When Mg8O2AsS5 in Cc, No. 9 (middle pair) is calculated with DFT (r2SCAN), the net spin moment of the cell is 2 μB, the largest spin moment on one atom is 0.473 μB and the interaction energy of the pair (negative for attraction) is -0.115 eV.
When the (100) face of Pt6Ni5Al in C2/m, No. 12 (12.9 Å film) is calculated with hybrid DFT (HSE06), the density of states within about 0.2 eV of the Fermi level is 0.265 states/eV per atom, the spin polarisation near the Fermi level is -13.25 % and the largest spin moment on one atom is 1.325 μB.